{"formula": "Ca-substituted polar orthorhombic HfO2 with Ca on 3.12% of cation sites, having compensating vacancies on 1.56% and uncompensated vacancies on 1.56% of its O sites", "case": "no applied stress, random alloy modelled by one Hf31CaO62 SQS, single-domain, axis convention: 1 the longest axis, 3 parallel to P on the fluorite-referenced branch", "xc": "r2SCAN", "remark": "not checked against measurements", "piezoelectric tensor component e33 [C/m²]": -1.24, "piezoelectric tensor component e31 [C/m²]": -1.48, "piezoelectric tensor component e32 [C/m²]": -1.34, "piezoelectric tensor component e15 [C/m²]": -0.23, "piezoelectric tensor component e24 [C/m²]": 0.61}
{"formula": "Hf0.5Zr0.5O2 (polar orthorhombic Pca2₁) doped with Pr on 6.25% of the cation sublattice and charge-balanced by vacancies on 1.56% of O sites", "case": "no applied stress, random alloy modelled by one Hf15Zr15Pr2O63 SQS, single-domain, axis convention: 1 the longest axis, 3 parallel to P on the fluorite-referenced branch", "xc": "r2SCAN", "remark": "not checked against measurements", "piezoelectric tensor component e33 [C/m²]": -1.43, "piezoelectric tensor component e31 [C/m²]": -1.80, "piezoelectric tensor component e32 [C/m²]": -1.72, "piezoelectric tensor component e15 [C/m²]": -0.33, "piezoelectric tensor component e24 [C/m²]": 0.63}
{"formula": "polar orthorhombic HfO2 whose cation sites are 6.25% Y and 3.12% Ce, with 1.56% of the O sites vacant to compensate", "case": "no applied stress, random alloy modelled by one Hf29Y2CeO63 SQS, single-domain, axis convention: 1 the longest axis, 3 parallel to P on the fluorite-referenced branch", "xc": "r2SCAN", "remark": "not checked against measurements", "piezoelectric tensor component e33 [C/m²]": -1.21, "piezoelectric tensor component e31 [C/m²]": -1.56, "piezoelectric tensor component e32 [C/m²]": -1.41, "piezoelectric tensor component e15 [C/m²]": -0.22, "piezoelectric tensor component e24 [C/m²]": 0.59}
{"formula": "ZrO2:Sn (Pca2₁, Sn on 6.25% of cation sites)", "case": "one Zr30Sn2O64 quasi-random supercell as a single-domain (111) film, equibiaxial strain of +2%, Voigt axes set with 1 on the long axis and 3 on the polarization vector counted from the fluorite structure", "xc": "LDA", "remark": "not checked against measurements", "piezoelectric tensor component e33 [C/m²]": -2.10, "piezoelectric tensor component e31 [C/m²]": -2.61, "piezoelectric tensor component e32 [C/m²]": -2.21, "piezoelectric tensor component e15 [C/m²]": -0.38, "piezoelectric tensor component e24 [C/m²]": 0.70}
{"formula": "polar orthorhombic (Pca21) Hf0.5Zr0.5O2 with uncompensated vacancies on 3.12% of the O sites", "case": "(001) film at -2% biaxial strain, one quasi-random Hf16Zr16O62 cell, single domain, axis 1 the long one and 3 along the polarization as counted from fluorite", "xc": "r2SCAN", "remark": "not checked against measurements", "piezoelectric tensor component e33 [C/m²]": -1.06, "piezoelectric tensor component e31 [C/m²]": -0.93, "piezoelectric tensor component e32 [C/m²]": -1.61, "piezoelectric tensor component e15 [C/m²]": -0.07, "piezoelectric tensor component e24 [C/m²]": 0.82}
{"formula": "polar o-HfO2 co-doped on the cation sublattice with Sc (9.38%) and V (9.38%)", "case": "no applied stress, random alloy modelled by one Hf26Sc3V3O64 SQS, single-domain, axis convention: 1 the longest axis, 3 parallel to P on the fluorite-referenced branch", "xc": "LDA", "remark": "not checked against measurements; functionals disagree widely", "piezoelectric tensor component e33 [C/m²]": -1.33}
{"formula": "wurtzite-type ZnO with manganese substituted on 25% of the cation sites", "case": "fully relaxed, single Zn36Mn12O48 SQS, single domain", "xc": "HSE06", "remark": "not checked against measurements; an electronic state is unsure", "piezoelectric tensor component e33 [C/m²]": 1.19, "piezoelectric tensor component e31 [C/m²]": -0.57, "piezoelectric tensor component e15 [C/m²]": -0.42, "thin-film piezoelectric stress constant e31,f (clamped) [C/m²]": -1.20}
{"formula": "polar o-ZrO2 co-doped on the cation sublattice with Ba (6.25%) and Ta (12.5%)", "case": "no applied stress, random alloy modelled by one Zr26Ta4Ba2O64 SQS, single-domain, axis convention: 1 the longest axis, 3 parallel to P on the fluorite-referenced branch", "xc": "HSE06", "remark": "not checked against measurements", "piezoelectric tensor component e33 [C/m²]": -2.35, "piezoelectric tensor component e31 [C/m²]": -3.96, "piezoelectric tensor component e32 [C/m²]": -2.87, "piezoelectric tensor component e15 [C/m²]": -0.59, "piezoelectric tensor component e24 [C/m²]": 0.31}
{"formula": "wurtzite-type ZnS with cadmium substituted on 4.17% of the cation sites", "case": "fully relaxed, single Zn46Cd2S48 SQS, single domain", "xc": "r²SCAN+rVV10", "remark": "not checked against measurements", "piezoelectric tensor component e33 [C/m²]": 0.23, "piezoelectric tensor component e31 [C/m²]": -0.18, "piezoelectric tensor component e15 [C/m²]": -0.13, "thin-film piezoelectric stress constant e31,f (clamped) [C/m²]": -0.25}
{"formula": "In-substituted wurtzite Zn0.67Mg0.33O (cation-site fraction 4.17%) with compensating cation vacancies (cation-site fraction 2.08%)", "case": "fully relaxed, single Zn29Mg16In2O48 SQS, single domain", "xc": "r²SCAN+rVV10", "remark": "not checked against measurements; functionals disagree widely", "piezoelectric tensor component e33 [C/m²]": 1.79}
{"formula": "polar o-HfO2 co-doped on the cation sublattice with La (3.12%) and V (3.12%)", "case": "no applied stress, random alloy modelled by one Hf30LaVO64 SQS, single-domain, axis convention: 1 the longest axis, 3 parallel to P on the fluorite-referenced branch", "xc": "LDA", "remark": "not checked against measurements", "piezoelectric tensor component e33 [C/m²]": -2.38, "piezoelectric tensor component e31 [C/m²]": -3.06, "piezoelectric tensor component e32 [C/m²]": -2.31, "piezoelectric tensor component e15 [C/m²]": -0.43, "piezoelectric tensor component e24 [C/m²]": 0.57}
{"formula": "polar orthorhombic (Pca21) Hf0.25Zr0.75O2 with Ca on 6.25% of the cation sites and compensating vacancies on 3.12% of the O sites", "case": "stress-free, one quasi-random Zr23Hf7Ca2O62 cell, single domain, axis 1 the long one and 3 along the polarization as counted from fluorite", "xc": "LDA", "remark": "not checked against measurements", "piezoelectric tensor component e33 [C/m²]": -1.37, "piezoelectric tensor component e31 [C/m²]": -0.41, "piezoelectric tensor component e32 [C/m²]": -1.57, "piezoelectric tensor component e15 [C/m²]": -0.04, "piezoelectric tensor component e24 [C/m²]": 0.69}
{"formula": "Hf0.5Zr0.5O2 (polar orthorhombic Pca2₁) doped with Pr on 12.5% of the cation sublattice and charge-balanced by vacancies on 3.12% of O sites", "case": "no applied stress, random alloy modelled by one Hf14Zr14Pr4O62 SQS, single-domain, axis convention: 1 the longest axis, 3 parallel to P on the fluorite-referenced branch", "xc": "PBEsol", "remark": "not checked against measurements", "piezoelectric tensor component e33 [C/m²]": -0.96, "piezoelectric tensor component e31 [C/m²]": -0.32, "piezoelectric tensor component e32 [C/m²]": -1.09, "piezoelectric tensor component e15 [C/m²]": 0.17, "piezoelectric tensor component e24 [C/m²]": 0.75}
{"formula": "Mg and Sn co-doped wurtzite GaN (16.7% and 16.7% of cation sites, respectively)", "case": "fully relaxed, single Ga32Mg8Sn8N48 SQS, single domain", "xc": "HSE06", "remark": "not checked against measurements", "piezoelectric tensor component e33 [C/m²]": 1.04, "piezoelectric tensor component e31 [C/m²]": -0.48, "piezoelectric tensor component e15 [C/m²]": -0.33, "thin-film piezoelectric stress constant e31,f (clamped) [C/m²]": -0.79}
{"formula": "Hf0.75Zr0.25O2:Si (Pca2₁, Si on 6.25% of cation sites)", "case": "no applied stress, random alloy modelled by one Hf23Zr7Si2O64 SQS, single-domain, axis convention: 1 the longest axis, 3 parallel to P on the fluorite-referenced branch", "xc": "r2SCAN", "remark": "not checked against measurements", "piezoelectric tensor component e33 [C/m²]": -2.29, "piezoelectric tensor component e31 [C/m²]": -3.05, "piezoelectric tensor component e32 [C/m²]": -1.62, "piezoelectric tensor component e15 [C/m²]": -0.68, "piezoelectric tensor component e24 [C/m²]": 0.69}